{"compound": "Ca2Cu3AgSb4", "space_group": "P-4m2", "method": "DFT (r2SCAN)", "plasma frequency [eV]": 4.56, "root mean square (RMS) electron velocity on the Fermi surface [×10⁵ m/s]": 8.47, "figure of merit ρ0λ [×10⁻¹⁶ Ω m²]": 21.3, "smallest principal plasma frequency [eV]": 1.99, "highest plasma frequency ωp in any direction [eV]": 5.40, "resistivity–mean free path product along the best axis [×10⁻¹⁶ Ω m²]": 15.5}
{"compound": "Ti₃TaC₂As₂", "space_group": "P3m1, no. 156", "method": "DFT (r2SCAN)", "plasma frequency [eV]": 3.18, "root mean square (RMS) electron velocity on the Fermi surface [×10⁵ m/s]": 3.25, "figure of merit ρ0λ [×10⁻¹⁶ Ω m²]": 16.8, "smallest principal plasma frequency [eV]": 3.03, "highest plasma frequency ωp in any direction [eV]": 3.25, "resistivity–mean free path product along the best axis [×10⁻¹⁶ Ω m²]": 15.5}
{"compound": "HgSnSe", "space_group": "Cmme", "method": "r²SCAN+rVV10", "plasma frequency [eV]": 3.35, "root mean square (RMS) electron velocity on the Fermi surface [×10⁵ m/s]": 9.46, "figure of merit ρ0λ [×10⁻¹⁶ Ω m²]": 44.9, "smallest principal plasma frequency [eV]": 2.90, "highest plasma frequency ωp in any direction [eV]": 3.97, "resistivity–mean free path product along the best axis [×10⁻¹⁶ Ω m²]": 32.8}
{"compound": "Pt₂B", "space_group": "P6₃/mmc, no. 194", "method": "DFT (r2SCAN)", "plasma frequency [eV]": 6.00, "root mean square (RMS) electron velocity on the Fermi surface [×10⁵ m/s]": 5.39, "figure of merit ρ0λ [×10⁻¹⁶ Ω m²]": 8.71, "smallest principal plasma frequency [eV]": 5.60, "highest plasma frequency ωp in any direction [eV]": 6.18, "resistivity–mean free path product along the best axis [×10⁻¹⁶ Ω m²]": 8.10}
{"compound": "Pd5Pt4Zn", "space_group": "Pmmm", "method": "DFT (r2SCAN)", "plasma frequency [eV]": 4.87, "root mean square (RMS) electron velocity on the Fermi surface [×10⁵ m/s]": 3.13, "figure of merit ρ0λ [×10⁻¹⁶ Ω m²]": 8.07, "smallest principal plasma frequency [eV]": 3.40, "highest plasma frequency ωp in any direction [eV]": 6.07, "resistivity–mean free path product along the best axis [×10⁻¹⁶ Ω m²]": 5.29}
{"compound": "PdPt₄Ag₄", "space_group": "I4/mmm, no. 139", "method": "DFT (r2SCAN)", "plasma frequency [eV]": 5.66, "root mean square (RMS) electron velocity on the Fermi surface [×10⁵ m/s]": 5.96, "figure of merit ρ0λ [×10⁻¹⁶ Ω m²]": 9.83, "smallest principal plasma frequency [eV]": 5.46, "highest plasma frequency ωp in any direction [eV]": 6.02, "resistivity–mean free path product along the best axis [×10⁻¹⁶ Ω m²]": 8.20}
{"compound": "LiPbMnCl₆", "space_group": "P3̄1c, no. 163", "method": "r²SCAN+U", "plasma frequency [eV]": 0.75, "root mean square (RMS) electron velocity on the Fermi surface [×10⁵ m/s]": 1.14, "figure of merit ρ0λ [×10⁻¹⁶ Ω m²]": 111, "smallest principal plasma frequency [eV]": 0.65, "highest plasma frequency ωp in any direction [eV]": 0.92, "resistivity–mean free path product along the best axis [×10⁻¹⁶ Ω m²]": 74.7}
{"compound": "Ca₂Rh₂Tl₃", "space_group": "C2/m, no. 12", "method": "DFT (r2SCAN)", "plasma frequency [eV]": 3.43, "root mean square (RMS) electron velocity on the Fermi surface [×10⁵ m/s]": 5.28, "figure of merit ρ0λ [×10⁻¹⁶ Ω m²]": 23.9, "smallest principal plasma frequency [eV]": 2.65, "highest plasma frequency ωp in any direction [eV]": 4.14, "resistivity–mean free path product along the best axis [×10⁻¹⁶ Ω m²]": 16.6}
{"compound": "TiRu₄Sn₃", "space_group": "I4/mmm, no. 139", "method": "DFT (r2SCAN)", "plasma frequency [eV]": 2.51, "root mean square (RMS) electron velocity on the Fermi surface [×10⁵ m/s]": 6.00, "figure of merit ρ0λ [×10⁻¹⁶ Ω m²]": 50.9, "smallest principal plasma frequency [eV]": 1.88, "highest plasma frequency ωp in any direction [eV]": 2.77, "resistivity–mean free path product along the best axis [×10⁻¹⁶ Ω m²]": 43.5}
{"compound": "Lu₃Mn₃Ga₂Si", "space_group": "P6̄2m, no. 189", "method": "DFT (r2SCAN)", "plasma frequency [eV]": 1.96, "root mean square (RMS) electron velocity on the Fermi surface [×10⁵ m/s]": 2.58, "figure of merit ρ0λ [×10⁻¹⁶ Ω m²]": 35.6, "smallest principal plasma frequency [eV]": 0.94, "highest plasma frequency ωp in any direction [eV]": 3.12, "resistivity–mean free path product along the best axis [×10⁻¹⁶ Ω m²]": 14.4}
{"compound": "BiAm₃O₃", "space_group": "C2/m, no. 12", "method": "DFT (r2SCAN)", "plasma frequency [eV]": 2.17, "root mean square (RMS) electron velocity on the Fermi surface [×10⁵ m/s]": 2.48, "figure of merit ρ0λ [×10⁻¹⁶ Ω m²]": 45.3, "smallest principal plasma frequency [eV]": 0.69, "highest plasma frequency ωp in any direction [eV]": 3.61, "resistivity–mean free path product along the best axis [×10⁻¹⁶ Ω m²]": 22.0}
{"compound": "Pd₅Pt", "space_group": "C2/m, no. 12", "method": "DFT (r2SCAN)", "plasma frequency [eV]": 6.08, "root mean square (RMS) electron velocity on the Fermi surface [×10⁵ m/s]": 3.89, "figure of merit ρ0λ [×10⁻¹⁶ Ω m²]": 6.67, "smallest principal plasma frequency [eV]": 5.81, "highest plasma frequency ωp in any direction [eV]": 6.21, "resistivity–mean free path product along the best axis [×10⁻¹⁶ Ω m²]": 6.30}
{"compound": "V4CrRu5", "space_group": "P4/mmm", "method": "DFT (r2SCAN)", "plasma frequency [eV]": 3.07, "root mean square (RMS) electron velocity on the Fermi surface [×10⁵ m/s]": 2.42, "figure of merit ρ0λ [×10⁻¹⁶ Ω m²]": 14.9, "smallest principal plasma frequency [eV]": 1.71, "highest plasma frequency ωp in any direction [eV]": 3.56, "resistivity–mean free path product along the best axis [×10⁻¹⁶ Ω m²]": 11.2}
{"compound": "Ta₂SiC", "space_group": "P6₃/mmc, no. 194", "method": "DFT (r2SCAN)", "plasma frequency [eV]": 4.58, "root mean square (RMS) electron velocity on the Fermi surface [×10⁵ m/s]": 6.27, "figure of merit ρ0λ [×10⁻¹⁶ Ω m²]": 15.5, "smallest principal plasma frequency [eV]": 4.12, "highest plasma frequency ωp in any direction [eV]": 5.38, "resistivity–mean free path product along the best axis [×10⁻¹⁶ Ω m²]": 11.8}
{"compound": "V₆Ni₇", "space_group": "R3̄m, no. 166", "method": "DFT (r2SCAN)", "plasma frequency [eV]": 2.63, "root mean square (RMS) electron velocity on the Fermi surface [×10⁵ m/s]": 1.77, "figure of merit ρ0λ [×10⁻¹⁶ Ω m²]": 13.9, "smallest principal plasma frequency [eV]": 2.43, "highest plasma frequency ωp in any direction [eV]": 2.73, "resistivity–mean free path product along the best axis [×10⁻¹⁶ Ω m²]": 13.2}
{"compound": "CaIrAl₅", "space_group": "P4/mmm, no. 123", "method": "DFT (r2SCAN)", "plasma frequency [eV]": 4.50, "root mean square (RMS) electron velocity on the Fermi surface [×10⁵ m/s]": 7.07, "figure of merit ρ0λ [×10⁻¹⁶ Ω m²]": 17.8, "smallest principal plasma frequency [eV]": 3.90, "highest plasma frequency ωp in any direction [eV]": 4.78, "resistivity–mean free path product along the best axis [×10⁻¹⁶ Ω m²]": 15.5}